Simulation summary

compound  space group  case  functional  remark  result
CsHgTlCl₆  P312  +3% [112̄0] uniaxial strain  mBJ  doubtful  hole effective mass m_h* harmonically averaged over directions 9.107 mₑ
Mg2GaVO6  R3  on the lattice of Mg2InVO6  WC  -  hole effective mass m_h* harmonically averaged over directions 1.606 mₑ
C₂CdN₂Se₂  P2₁/c  -  r²SCAN+D3(BJ)-ATM  -  hole effective mass m_h* harmonically averaged over directions 1.324 mₑ
KYbSe₂ (potassium ytterbium diselenide)  P6₃/mmc  -  DFT (r2SCAN)  4f levels left out  hole effective mass m_h* harmonically averaged over directions 0.514 mₑ
In4GaP4As  I-4m2  -  DFT (r2SCAN)  -  hole effective mass m_h* harmonically averaged over directions 0.155 mₑ; Voigt–Reuss–Hill shear modulus 36.46 GPa; modulus of elasticity (Hill average) 93.02 GPa; elastic stiffness coefficient c11 125.0 GPa; elastic stiffness coefficient c12 28.48 GPa
KAgGe₂H₆  Pm  -  vdW-DF3-opt2  doubtful: it relaxed to a cell whose proportions differ from the given one's by over 8%  hole effective mass m_h* harmonically averaged over directions 0.626 mₑ
Hf₂Sn₃S₆Se₄  P3m1  at a pressure of 3 GPa  rev-vdW-DF2  -  hole effective mass m_h* harmonically averaged over directions 0.485 mₑ
MgZn₆S₆Se  R3m  at a pressure of 1 GPa  DFT (r2SCAN)  -  hole effective mass m_h* harmonically averaged over directions 0.469 mₑ
C₆H₈P₂  P2₁/c  -  r²SCAN+D3(BJ)  doubtful: the cell isn't fully relaxed  hole effective mass m_h* harmonically averaged over directions 0.618 mₑ
monoclinic gallium(III) sulfide  -  (001) plane strained biaxially by +2.4%  DFT (r2SCAN)  -  hole effective mass m_h* harmonically averaged over directions 1.317 mₑ; strain energy per atom 4.723 meV atom⁻¹; mean in-plane stress (negative in compression) 1.507 GPa
YLuTi2O7  C2  -  DFT (r2SCAN)  doubtful  hole effective mass m_h* harmonically averaged over directions 1.798 mₑ
C₇H₆N₂  P2₁  at a pressure of 2 GPa  DFT (r2SCAN)  -  hole effective mass m_h* harmonically averaged over directions 5.021 mₑ
Al₂SSeTe  Cm  -  DFT (r2SCAN)  -  hole effective mass m_h* harmonically averaged over directions 0.755 mₑ; Voigt–Reuss–Hill shear modulus 19.73 GPa; modulus of elasticity (Hill average) 48.59 GPa; isotropic Poisson ratio (VRH) 0.231; longitudinal acoustic velocity (polycrystalline average) 3.942 km/s
C₁₃H₁₀P₄O₅  C2  -  r²SCAN+D4  doubtful: the cell isn't fully relaxed  hole effective mass m_h* harmonically averaged over directions 2.781 mₑ
SnHg₃S₄  P4̄3m  +2% biaxial strain parallel to (001), zero out-of-plane strain  DFT (r2SCAN)  doubtful  hole effective mass m_h* harmonically averaged over directions 0.992 mₑ
MnRh2S4  Fd-3m  -  AM05  -  hole effective mass m_h* harmonically averaged over directions 1.412 mₑ; highest spin magnetic moment among all atomic sites 3.755 Bohr magnetons